Simulation summary

Sc2Rh3Ge5 [C2/c] by PBEsol => bulk elastic modulus 141 GPa
ordered SnTe₀.₈₇₅S₀.₁₂₅ [R3m] by r²SCAN+rVV10 => bulk elastic modulus 37 GPa
Ni5GeO4(BO3)2 [Pmc21] by r²SCAN+U => bulk elastic modulus 185 GPa
AlSe [R3m] by r2SCAN => bulk elastic modulus 22 GPa
PtGeS [Pca21] by r²SCAN+rVV10 => bulk elastic modulus 154 GPa
Cu₇Ga [Fm3̄m] by r2SCAN => bulk elastic modulus 156 GPa
SrAg₂SiSe₄ [I222] by r²SCAN+rVV10 => bulk elastic modulus 47 GPa
Hg₂TeO₅ [Pna2₁] by r2SCAN => bulk elastic modulus 87 GPa
BaSn2P2 [P42mc] by r2SCAN => bulk elastic modulus 39 GPa
Ta₄GaSi [P4/mcc] by r2SCAN => bulk elastic modulus 214 GPa
CuIn₃P₂Te₂ [P4̄m2] by r²SCAN+rVV10 => bulk elastic modulus 61 GPa
Ba2CoSi2O7 [P-421m] by r²SCAN+U => bulk elastic modulus 93 GPa
LuPtSn [P-62m] by r2SCAN => bulk elastic modulus 126 GPa
Ga₃PSe₃ [R3m] by r²SCAN+rVV10 => bulk elastic modulus 56 GPa
ZrRhCu [Cmcm] by PBEsol => bulk elastic modulus 174 GPa
RbLiCrO₄ [P31c] by r2SCAN => bulk elastic modulus 33 GPa
Ta₆S [P1̄] by r2SCAN => bulk elastic modulus 206 GPa
PtTe [P4₂/mmc] by r2SCAN => bulk elastic modulus 95 GPa
Sr₂Pd₂Ge [Fdd2] by r2SCAN => bulk elastic modulus 57 GPa
Mg₂Zn₃Al [R3̄m] by r2SCAN => bulk elastic modulus 72 GPa
La4Rh2Br3 [P-3m1] by r²SCAN+D4 => bulk elastic modulus 30 GPa
La₅Si₂Te₂ [Cmce] by r2SCAN => bulk elastic modulus 57 GPa